First-principles data

PdAu3Sn2 [C2/m], -0.75% biaxial strain parallel to (001); PET-MAD-S 1.6 (machine-learned potential); energy relative to the unstrained cell: 0.395 meV/atom; mean in-plane stress, positive in tension: -0.409 GPa
MgInAlO4 [R3m], +1.5% uniaxial strain along [0001]; PBEsol; energy relative to the unstrained cell: 1.464 meV/atom; uniaxial stress, positive in tension: 2.954 GPa
TiSnS4 [Imma], -0.5% uniaxial strain along [010]; SevenNet-l3i5 (machine-learned potential); energy relative to the unstrained cell: 0.087 meV/atom; uniaxial stress, positive in tension: -0.248 GPa
Na2TiO3 [C2/c], -0.5% uniaxial strain along [001]; PET-OMAD-S (machine-learned potential); energy relative to the unstrained cell: 0.149 meV/atom; uniaxial stress, positive in tension: -0.852 GPa
14H-carborundum, +1.5% biaxial strain parallel to (10-10); PET-OMat-S (machine-learned potential); energy relative to the unstrained cell: 7.463 meV/atom; mean in-plane stress, positive in tension: 7.439 GPa
ordered Al0.25Ga0.75P [P-43m], -3% biaxial strain parallel to (001); GFN1-xTB (tight binding); energy relative to the unstrained cell: 14.20 meV/atom; mean in-plane stress, positive in tension: -3.556 GPa
Na4FeO3 [Cc], [001] axis strained uniaxially by +1%; PET-OMat-S (machine-learned potential); energy relative to the unstrained cell: 0.290 meV/atom; uniaxial stress, positive in tension: 0.595 GPa
Zr2Al [I4/mcm], +0.5% biaxial strain in the (001) plane; EAM (force field) (remark: doubtful: it relaxed to a cell whose proportions differ from the given one's by over 8%); energy relative to the unstrained cell: 0.292 meV/atom; mean in-plane stress, positive in tension: 0.435 GPa
In3Ga3S2Se4 [Cm], -2.25% biaxial strain parallel to (001); SevenNet-0+D3(BJ) (machine-learned potential); energy relative to the unstrained cell: 5.285 meV/atom; mean in-plane stress, positive in tension: -1.519 GPa
MgZnGeO4 [Imma], uniaxial [100] strain of +2%, laterally clamped; MACE-MPA-0 (machine-learned potential); energy relative to the unstrained cell: 3.517 meV/atom; uniaxial stress, positive in tension: 5.054 GPa
ordered Zr0.5Ti0.5Si2 [Pmmn], +3% biaxial strain parallel to (010), zero out-of-plane strain; SevenNet-0 (machine-learned potential); energy relative to the unstrained cell: 22.04 meV/atom; mean in-plane stress, positive in tension: 7.136 GPa
silicon dioxide [Pccn], +1.6% biaxial strain parallel to (100), zero out-of-plane strain; MACE-MPA-0 (machine-learned potential); energy relative to the unstrained cell: 5.992 meV/atom; mean in-plane stress, positive in tension: 4.205 GPa